Formula  Symmetry  System  Functional  D(E) averaged from about 0.4 eV below to about 0.4 eV above E_F [states/eV per atom]  Energy difference ΔE with respect to the unstrained lattice [meV atom⁻¹]  Stress along the uniaxial loading direction (positive for tension) [GPa]
monoclinic ordered Hf0.125Ti0.875Si  Cm  under uniaxial strain of -1.6% in the [010] direction  DFT (LDA)  0.387  2.828  -3.631